non-crystalline 71.8Ga2O3-10In2O3-18.2WO3 (mol%) / r2SCAN with HSE06's shift (remark: a learned potential made the glass) / calculated Tauc bandgap Eg: 3.78 eV / n at 633 nm: 1.941
non-crystalline La0.64Si0.36O1.023N0.438 / a learned potential / mass density: 5.317 g/cm^3 / total atom concentration: 64.83 atoms/nm³ / mean cationic coordination number: 5.823
amorphous Si50Ca29B21 oxide / r2SCAN with HSE06's shift (remark: a learned potential made the glass) / calculated Tauc bandgap Eg: 6.80 eV / n at 633 nm: 1.555
non-crystalline 30.3Al2O3-50.2SiO2-19.5La2O3 (mol%) / DFT (r2SCAN) (remark: a learned potential made the glass) / formation energy per atom: -3.234 eV per atom
non-crystalline Ge19Se50Te31 / r2SCAN+rVV10 (remark: a learned potential made the glass) / mass density: 4.719 g/cm^3 / Young's modulus: 15.5 GPa / average coordination number: 2.43 / average bond length: 2.494 angstrom / formation energy per atom: -0.0663 eV per atom
amorphous Fe64B26Ta10 / DFT (r2SCAN) (remark: a learned potential made the glass) / mass density: 8.790 g/cm^3 / average coordination number: 11.9 / average bond length: 2.479 angstrom / formation energy per atom: -0.0111 eV per atom
amorphous Si15Ge5Te45S35 / r2SCAN with HSE06's shift (remark: a learned potential made the glass; this method failed a lab check: Tauc gap, between like materials) / calculated Tauc bandgap Eg: 0.799 eV
amorphous B37H32N31 at 2.618 g/cm³ / r2SCAN with HSE06's shift (remark: a learned potential made the glass; this method failed a lab check: refractive index) / n at 633 nm: 2.200